First-principles data

| Formula | System | Theory | Remark | Result |
|---|---|---|---|---|
| amorphous indium zinc oxide with an atomic In:Zn ratio of 2:1 | Zn atom (bonded to 4 O; 3.66 Å from the defect) at an O vacancy (charge +2; the missing O was bonded to 3 In; nearest metals In at 2.1 Å, In at 2.6 Å, In at 3.4 Å, In at 3.5 Å and In at 3.5 Å) | DFT-r2SCAN | not checked against measurements; a learned potential made the glass; without the cell's charged background, about 0.2 eV higher per unit of positive charge; with the core hole its sign may differ | initial-state Zn 1s binding energy relative to the average for zinc in the defect-free film 0.43 eV; change in the atom's initial-state Zn 1s binding energy on introducing the defect 0.32 eV |
| an isolated pair of neutral V and La atoms | lowest electronic state found, spin-unrestricted | scalar-relativistic CCSD(T) | less sure, as one determinant describes the pair poorly; unlike r2SCAN's | Nα − Nβ at R = 1.8 Å 2 |
| amorphous SiO2 surface with an OH density of 4.1 nm⁻² | reaction O-H* + SiMe3(NHSiMe3) → O-SiMe3* + SiMe3(NH2) (first ligand exchange), surface cell area 1.45 nm² | HSE06-D3(BJ)//r2SCAN+rVV10 | not checked against measurements; one patch of a glass that a learned potential made | E_ads of the unreacted molecule (negative = bound) -1.25 eV; energy of the separated products relative to the separated reactants -0.80 eV; reaction energy from separated reactants to separated products, best site found -0.90 eV; energy of the adsorbed products relative to the separated reactants, before desorption -1.55 eV; energy required to desorb the gaseous product 0.74 eV |
| amorphous indium gallium oxide with an atomic In:Ga ratio of 2:1 | O atom (bonded to 2 In and 1 Ga; 2.84 Å from the defect) at an O vacancy (charge +2; the missing O was bonded to 3 In and 1 Ga; nearest metals Ga at 2.1 Å, In at 2.4 Å, In at 2.6 Å, Ga at 3.2 Å and In at 3.3 Å) | LAK on r2SCAN geometries | such values missed their lab check; a learned potential made the glass | oxygen-17 quadrupolar coupling C_Q 4.63 MHz |